{"formula": "BiCl3", "sg": "Cmcm", "xc": "HSE06+D3", "theoretical E_g (direct) [eV]": 3.93, "density ρ [g cm⁻³]": 5.37, "lab value": "BiCl3 (phase not stated): density 4.75 g/cm³ (298 K)"}
{"formula": "yttrium silver selenide (YAgSe2)", "sg": "P212121, orthorhombic", "xc": "HSE06", "theoretical E_g (direct) [eV]": 2.05}
{"formula": "CaPtF6", "sg": "R-3", "xc": "HSE06", "theoretical E_g (direct) [eV]": 4.99}
{"formula": "SnGeO4", "sg": "P2/c", "xc": "HSE06", "theoretical E_g (direct) [eV]": 3.53}
{"formula": "TlSbO2", "sg": "I-4", "xc": "HSE06", "theoretical E_g (direct) [eV]": 1.98}
{"formula": "defect chalcopyrite HgAl2S4", "xc": "HSE06", "theoretical E_g (direct) [eV]": 3.24}
{"formula": "Sr2MnFeO6", "sg": "P3m1", "xc": "r2SCAN+U", "theoretical E_g (direct) [eV]": 0.53}
{"formula": "RbI2", "sg": "P4/mmm", "xc": "HSE06", "theoretical E_g (direct) [eV]": 2.32}
{"formula": "Ba2GeS4", "sg": "P21/m, monoclinic", "xc": "HSE06", "theoretical E_g (direct) [eV]": 3.49}
{"formula": "C2S", "sg": "Pna21, orthorhombic", "xc": "r2SCAN", "theoretical E_g (direct) [eV]": 5.09}
{"formula": "monoclinic lanthanum disulphide", "xc": "HSE06", "theoretical E_g (direct) [eV]": 1.84}
{"formula": "Sr3Sn4Se7", "sg": "P21/c", "xc": "HSE06", "theoretical E_g (direct) [eV]": 1.40}